DFT results

r2SCAN gives trigonal Rb3TlCd2F9 in P-3m1 a nearest neighbours (Cd–F) of 2.20 Å, a nearest neighbours (Tl–F) of 2.33 Å and a nearest neighbours (Rb–F) of 3.17 Å.
r2SCAN gives monoclinic K4TcO4 in C2/m a nearest neighbours (Tc–O) of 1.89 Å and a nearest neighbours (K–O) of 2.64 Å.